Calculated properties

ligand substitution [Mn(C2H7NO)(H2O)4]²⁺ + C2H7NO ⇄ [Mn(C2H7NO)2(H2O)2]²⁺ + 2 H2O in aqueous medium, ligand, in any protonation state: ethanolamine; ωB97M-V/SMD//B3LYP-D4 with no outer waters (remark: this method missed its lab check; the method's mean absolute error on like measurements is 9.3 log units); log10 of the binding constant at 25 °C 4.1; standard Gibbs energy of reaction at 25 °C -23.5 kJ/mol
Ge dangling bond (backed by two Ge and one Si) with added F near the interface of SiO2 on relaxed Si0.25Ge0.75(001), 0.5 Å from interface 2 on the Si0.25Ge0.75 side; HISS (remark: one site in one model; the site was built around H, so may be tight; a lower structure may be missing; not checked against measurements); binding energy (positive if bound) relative to a free F atom (charge 0 before and after) 4.90 eV; binding energy (positive if bound) relative to a free F atom (Fermi level at the VBM of Si0.25Ge0.75) 4.90 eV; binding energy (positive if bound) relative to a free F atom (Fermi level at mid-gap of Si0.25Ge0.75) 4.64 eV; binding energy (positive if bound) relative to a free F atom (Fermi level at the CBM of Si0.25Ge0.75) 4.09 eV